When RbCd₄P₂As (R-3m, No. 166) ((0001) in-plane biaxial strain of +1.5%) is calculated with DFT-r2SCAN (remark: without LO-TO splitting), the highest optical phonon frequency at Γ is 276 1/cm.
When stannite CuZn2InS4 (I-42m) is calculated with DFT-r2SCAN, the crystallographic density Dx is 4.457 g/cm^3, the average nearest-neighbor distance ⟨dNN⟩ is 2.335 Å, the unit-cell parameter a is 5.454 Å, the cell parameter along the c axis is 10.96 Å and the avg. NN distance at the In site (4 neighbors) is 2.475 Å.
We ran DFT-r2SCAN on SnPtS₄ (Imma, No. 74) and found that its ΔHf is -0.51 eV atom⁻¹.
When Li₂HgSiSe₂Te₂ (Fmm2, No. 42) (strained +3.6% in shear between [010] and [100]) is calculated with DFT-HSE06, the average nearest-neighbor distance ⟨dNN⟩ is 2.464 Å, the shortest Hg nearest-neighbour distance is 2.785 Å and the d_max from Hg to its first coordination shell is 2.820 Å.
We ran PET-MAD-S 1.6+D3(BJ) (machine-learned potential) on Ga4AlN5 (R3m) and found that its c44 is 99.12 GPa, its Poisson's ratio (Voigt–Reuss–Hill average) is 0.254, its empirically predicted hardness HV is 17.43 GPa, its polycrystalline longitudinal sound velocity is 7.887 km/s, its polycrystalline transverse sound velocity is 4.528 km/s and its θD from the mean sound velocity is 671.5 K.
When BaMg2As2 (Fddd) is calculated with r2SCAN0 (remark: doubtful: it includes the strain energy of another functional's geometry), the relative total energy (I4/mmm phase taken as zero) is 31.99 meV atom⁻¹.
We ran PET-OMat-S (machine-learned potential) on HgZn5S3Se3 (P3m1) and found that its ΔHf is -0.63 eV atom⁻¹.
We ran DFT-HSE06 on NiTiAl₂ (P3m1, No. 156) and found that its theoretical band gap Eg is 0.00 eV.
We ran DFT (LDA) on Pb2SiGeC2 (P3m1) and found that its theoretical band gap Eg is 0.00 eV.
We ran MACE-MPA-0+D3(BJ) (machine-learned potential) on InGa₅P₆ (P3m1, No. 156) (remark: without LO-TO splitting) and found that its highest optical phonon frequency at Γ is 374 1/cm.
We ran PET-OMat-S (machine-learned potential) on Ti₂VAlN₂ (Imm2, No. 44) (remark: without LO-TO splitting) and found that its highest optical phonon frequency at Γ is 668 1/cm.
When Mg₂La₃Ag (P4/mmm, No. 123) is calculated with DFT-PBEsol, the electronic DOS in a window of about ±0.2 eV centered on the Fermi energy is 1.040 states/eV per atom, the Hill shear modulus is 18.33 GPa, the modulus of elasticity (Hill average) is 47.97 GPa, the c11 is 55.00 GPa, the c12 is 40.22 GPa and the c13 is 35.27 GPa.
When Pt3ZrS5Te3 (P3m1) is calculated with HSE06+D3(BJ), the theoretical band gap Eg is 0.00 eV.
We ran PET-OMat-S (machine-learned potential) on In₃Al₂N₃Sb₂ (R3m, No. 160) (remark: without LO-TO splitting) and found that its highest optical phonon frequency at Γ is 784 1/cm.
When strontium carbonate (R3m, No. 160) is calculated with SCAN, the electron effective mass is 0.86 m0.
When Al₂BAs₃ (P3m1, No. 156) (uniaxially strained by -1% along [0001]) is calculated with DFT-r2SCAN, the energy difference ΔE with respect to the unstrained lattice is 1.157 meV atom⁻¹ and the stress along the uniaxial loading direction (positive for tension) is -1.859 GPa.